Simulation summary

Compound; Symmetry; Case; Functional; Remark; Adsorption energy of H2O on a metal or metalloid ion less that of NH3 [eV]
CoO2; I41/amd, #141; (110)-oriented surface, on: cation; r2SCAN+U; with the H2O and NH3 split; 0.05
willemite-type Zn2GeO4; -; (11-20)-oriented surface, on: cation; r²SCAN; with the H2O and NH3 split; -0.03
VSbO5; Cc, #9; (31-1)-oriented surface; r2SCAN+U; with the H2O and NH3 split; -0.31
GaVO4; Cmcm, #63; (110)-oriented surface, on: cation; r2SCAN+U; with the H2O and NH3 split; -0.22